DFT results

PBEsol predicts that Na3VSe4 (space group Imm2, #44) (fixed Ag3VSe4 cell) has a largest spin moment on one atom of 0.181 μB.